First-principles data

Q: What does HSE06 hybrid DFT give for In_i diffusion in θ-Al2O3 in #12 (singly positive)?
A: The migration energy (Em) parallel to [0 1 0] is 1.09 eV.

Q: What does r2SCAN meta-GGA give for the (001) face of Ho-Al compound Ho2Al in #62 (terminated by Ho over Al)?
A: The isotropic part of the surface stress tensor (positive for tension) is 0.6 N/m.

Task: estimate the r²SCAN+rVV10 with HSE06 band edges result for a chlorine-for-sulfur substitution in LiTlS (lithium thallium sulfide) in #129 (optimal growth conditions for forming the defect).
Answer: E_form at the VBM (q = +1) -0.90 eV and E_form at the VBM (q = 0) 0.60 eV

Q: What does HSE06 hybrid DFT give for an oxygen–titanium divacancy (V_O–V_Ti) in anatase TiO2 in #141 (remark: the host may rearrange around v_O–v_Ti(0); the host may rearrange around v_Ti(0))?
A: The binding energy Eb (neutral pair from neutral constituents, positive means attraction) is 4.72 eV.

Q: What does r²SCAN+rVV10 with HSE06 band edges give for O on Se's site in AgBiP2Se6 in R-3 (site 18f at 0.0 0.37 0.63)?
A: The zero-phonon line energy E_ZPL for capture of a hole by the defect with charge -2 is 1.49 eV, the relaxation energy for hole capture in charge state -2 is 0.65 eV, the mean phonon energy ħω for hole capture at q = -2 is 24 meV, the classical nonradiative hole-trapping barrier (defect charge -2 before capture) is 0.28 eV, the Eem (radiative h⁺ capture, initial charge -2) is 0.85 eV and the free-to-bound emission linewidth at 300 K (hole capture in charge state -2) is 0.45 eV.

Task: estimate the HSE06 hybrid DFT result for palladium at an interstitial site in AlN (aluminum nitride).
Answer: triple donor level (3+/2+) above Ev 0.26 eV, triple donor level (3+/2+) below Ec 5.34 eV, double donor level (2+/+) above Ev 1.34 eV and double donor level (2+/+) below Ec 4.26 eV

Task: estimate the r²SCAN+rVV10 result for the (001) face of Ag3Hg2In3Te8 (silver mercury indium telluride) in #81 (terminated by a half layer of Hg over 2 Te, from the bulk band edges).
Answer: CBM depth below vacuum 4.63 eV

Q: What does r²SCAN+rVV10 give for the (001) surface of YPSe3S in P-1 (ending in Se over SeS, from the bulk band edges)?
A: The CBM depth below vacuum is 4.49 eV.